DFT results

Compound & Symmetry & Case & Functional & Result \\
\hline
PrOBr & P4/nmm & electron carriers & HSE & Seebeck coefficient at 300 K (doping 1e+18 per cm³) -527 μV/K; Seebeck coefficient at 300 K (doping 1e+19 per cm³) -333 μV/K; Seebeck coefficient at 300 K (doping 1e+20 per cm³) -173 μV/K; Seebeck coefficient at 300 K (doping 1e+21 per cm³) -103 μV/K \\
CaAg$_2$V$_4$O$_{12}$ & P4/nbm & - & r²SCAN & vibrational free energy (50 K) 68 meV/atom; vibrational free energy (100 K) 66 meV/atom; vibrational free energy (200 K) 54 meV/atom; vibrational free energy (298 K) 35 meV/atom; vibrational free energy (600 K) -60 meV/atom; vibrational free energy (1000 K) -240 meV/atom \\
Al2CTe & I-42d & - & r²SCAN & refractive indices for light polarised (across c) 2.939; refractive indices for light polarised (along c) 2.800 \\
alpha-Dy$_2$S$_3$ & - & for T = 300 K & r²SCAN & median speed (heat carriers along the worst direction) 1.8 km/s; median lifetime (heat carriers along the worst direction) 12 ps \\
B19 MoRh & - & - & r²SCAN & mean on site force constant (Mo) 173 N/m; mean on site force constant (Rh) 209 N/m \\
Mg2TeS & I-42d & - & r2SCAN and r2SCAN+rVV10 & highest polar longitudinal frequency 387 cm-1 \\
KZn2(BO3)Br2 & R32, rhombohedral & - & r²SCAN & powder d 0.44 pm/V; largest d with pump and harmonic polarised alike 0.64 pm/V; Miller ratio 0.117 pm/V \\
Mg$_3$RhAu$_2$In$_3$ & P$\bar{6}$2m & - & r²SCAN & superconducting temperature at other mu star (0.10) 0.00 K; superconducting temperature at other mu star (0.16) 0.00 K \\
Hf(CN$_2$)$_2$ & Pbcn & electron carriers & HSE06 + SOC & Seebeck coefficient at 300 K (doping 1e+18 per cm³) -509 μV/K; Seebeck coefficient at 300 K (doping 1e+19 per cm³) -314 μV/K; Seebeck coefficient at 300 K (doping 1e+20 per cm³) -143 μV/K; Seebeck coefficient at 300 K (doping 1e+21 per cm³) -77 μV/K \\
Y2Au5F21 & P2/c & - & r²SCAN & strongest infrared line 569 cm-1; strongest infrared line's intensity 886 km/mol; total infrared intensity 6722 km/mol; highest polar longitudinal frequency 659 cm-1 \\
In$_2$Te$_2$Se & Cc & electron carriers & HSE06 + SOC & highest power factor over relaxation time (with a coefficient of at least 100 microvolt per K, 300 K) 1.6 ×10¹⁰ W/(m K² s); highest power factor over relaxation time (with a coefficient of at least 100 microvolt per K, 600 K) 31 ×10¹⁰ W/(m K² s) \\
IrF4 & Fdd2 & at 600 K & r²SCAN & median speed (heat carriers along the best direction) 1.8 km/s; median lifetime (heat carriers along the best direction) 7.2 ps \\